DFT results

Formula	Space group	Functional	Average DOS within approximately ±0.2 eV of the Fermi level [states/eV per atom]
Sc3S4	I4/mmm	vdW-DF2	0.338
RhGe2	I4/mcm	MS-B86bl	0.399